CH3O adsorbed on the Rh(211) surface with 1.7 preadsorbed Cp ligands per nm² (1.78 nm² cell) was studied in optB88-vdW//rev-vdW-DF2 (remark: the same calculation in rev-vdW-DF2 missed its lab check on clean surfaces; the search may have missed a lower arrangement of the layer), where its formation energy referenced to gas-phase CH4, H2O and H2 equals 0.35 eV.
Within rev-vdW-DF2, Ir(C2H4)2Cp adsorbed on Ir(211) precovered with 7.7 CO per nm² (1.82 nm² cell) (remark: this method missed its lab check on clean surfaces) is found to have a formation energy (against Ir(C2H4)2Cp(g)) of -1.72 eV.
Al(CH3) on Al/Ni-terminated NiAl(110) at an Al(CH3) precoverage of 5.3 per nm² (0.94 nm² cell) was studied in RPBE//rev-vdW-DF2 (remark: the same calculation in rev-vdW-DF2 missed its lab check on clean surfaces), where its energy of formation from Al(s), CH4(g) and H2(g) equals 0.19 eV and its ΔΔE_ads vs. clean surface (positive = weaker binding) equals 0.24 eV.